{"compound": "Ti8CuAgZn2", "space_group": "I4/mmm, tetragonal", "method": "PET-OMat-S (machine-learned potential)", "bulk modulus [GPa]": 106}
{"compound": "GaAlB2P4", "space_group": "Cm, monoclinic", "method": "TPSSh", "calculated smallest direct gap [eV]": 1.624}
{"compound": "RhPtAl2", "space_group": "Cmmm, orthorhombic", "method": "RPA@r2SCAN", "energy of formation [eV per atom]": -1.03}
{"compound": "PtCo2Pd", "space_group": "P4mm, tetragonal", "method": "DFT (PBEsol)", "longitudinal speed of sound in a polycrystal [km/s]": 5.233, "transverse speed of sound in a polycrystal [km/s]": 2.736, "elastic Debye temperature [K]": 390.0}
{"compound": "ZnCd5Se6", "space_group": "C2, monoclinic", "method": "DFT-LDA", "remark": "doubtful: it includes the strain energy of another functional's geometry", "energy of formation [eV per atom]": -0.45}
{"compound": "Zr2FeZn", "space_group": "P4/mmm", "method": "DFT (PBEsol)", "density [g/cm³]": 7.559, "mean distance to the nearest neighbour [Å]": 2.760, "lattice constant a [Å]": 3.205, "lattice constant c [Å]": 6.493, "mean distance from the Zr site to its 13 nearest neighbours [Å]": 2.937}
{"compound": "CuCNSe", "space_group": "P6_3mc, hexagonal", "method": "TASK", "hole mass (harmonic mean over directions) [m_e]": 0.646}
{"compound": "Sc4As3S", "space_group": "Cmmm, orthorhombic", "system": "+1% (001) biaxial strain", "method": "PET-MAD-S 1.6 (machine-learned potential)", "energy relative to the unstrained cell [meV/atom]": 2.224, "mean in-plane stress, positive in tension [GPa]": 1.729}
{"compound": "RbNaTeCl6", "space_group": "P312, trigonal", "system": "under uniaxial strain of -2.4% in the [1-100] direction", "method": "vdW-DF-cx", "calculated smallest direct gap [eV]": 3.182}
{"compound": "Ta3Ru", "space_group": "Pm-3n", "method": "r2SCAN meta-GGA", "electron-phonon coupling constant λ": 0.394, "electrons' mean free path at 300 K [nm]": 5.459}
{"compound": "NaRb2TlF6", "space_group": "R-3", "method": "r2SCAN+rVV10", "mean electron mass [electron masses]": 0.73}
{"compound": "InGaB3As5", "space_group": "Cm, monoclinic", "method": "DFT-LDA", "remark": "doubtful: the gap is so narrow that the bands may be crossed or inverted", "calculated smallest direct gap [eV]": 0.222}
{"compound": "ZnHg3Te4", "space_group": "R3m, rhombohedral", "method": "Stillinger-Weber (force field)", "lowest optical phonon at the zone centre (negative if imaginary) [cm⁻¹]": 25.82}
{"compound": "LaRu2Si2N", "space_group": "I4/mmm, tetragonal", "method": "DFT-LDA", "density of states within about 0.2 eV of the Fermi level [states/eV per atom]": 0.290}
{"compound": "SrAg3Al2", "space_group": "P6/mmm, hexagonal", "method": "DFT (PBEsol)", "remark": "doubtful", "density of states within about 0.4 eV of the Fermi level [states/eV per atom]": 0.438}
{"compound": "GePtO4", "space_group": "P2/m, monoclinic", "method": "DD-r2SCANH", "remark": "doubtful: the step to a band edge, which was taken from another method's bands, may not hold here", "calculated smallest direct gap [eV]": 1.167}
{"compound": "HfZr4Au", "space_group": "P4/mmm", "method": "HSE06 hybrid DFT", "remark": "without LO-TO splitting", "top optical phonon [cm⁻¹]": 194}
{"compound": "HgMn3S2Te2", "space_group": "R3m", "method": "r2SCAN meta-GGA", "remark": "not the ground state", "density [g/cm³]": 5.135, "mean distance to the nearest neighbour [Å]": 2.560, "lattice constant a [Å]": 4.279, "mean distance from the Mn site to its 4 nearest neighbours [Å]": 2.580}
{"compound": "Ti8FeRuPd2", "space_group": "I4/mmm, tetragonal", "method": "r2SCAN meta-GGA", "volume [Å³ per atom]": 15.2}
{"compound": "BiAlO3", "space_group": "R-3, rhombohedral", "method": "rVV10", "lowest optical phonon at the zone centre (negative if imaginary) [cm⁻¹]": 105.9}
{"compound": "Mg3SnSe4", "space_group": "Cmmm", "method": "r2SCAN meta-GGA", "remark": "without LO-TO splitting", "top optical phonon [cm⁻¹]": 279}
{"compound": "Y2ZrN3", "space_group": "P-3m1, trigonal", "system": "pressure: 8 GPa", "method": "r2SCAN+D3(BJ)", "volume [Å³ per atom]": 13.0}
{"compound": "TaAg2In", "space_group": "F-43m, cubic", "method": "DFT (PBEsol)", "remark": "doubtful: two programs disagree under PBEsol", "electron-phonon coupling constant λ": 0.319}
{"compound": "SrPbSe2", "space_group": "R-3m, rhombohedral", "method": "HSE06 hybrid DFT", "calculated band gap [eV]": 2.13}